Simulation summary

According to r2SCAN meta-GGA, W→Al substitution (W in place of Al) at the Σ3 (112)[1-10] symmetric tilt GB in CsCl-structure IrAl (one solute per 0.88 nm² of GB, occupying the Al site that is most compressed) (remark: not checked against measurements) has a segregation energy from a substitutional site in bulk IrAl (negative if bound) of -0.78 eV.